HSE06 run on substitutional carbon complex at sites B(0,-1), B(0,0), B(1,0), N(-1,-2), N(0,-1) and N(0,-2) in hexagonal boron nitride finished: Huang-Rhys factor S = 2.33, Stark dipole = 12.4 D, triplet above the ground state = 1.35 eV